{"formula": "α-Al2O3", "sg": "R-3c", "case": "Ga on Al's site next to a vacancy of Al, charge 0, spin 3/2, about C1 symmetry", "xc": "DFT-HSE06", "remark": "a state with opposed spins is lower; the ground state is unsure", "integrated spin density summed over all Al sites [electrons]": -0.04, "integrated spin density summed over all Ga sites [electrons]": -0.01, "integrated spin density summed over all O sites [electrons]": 3.04}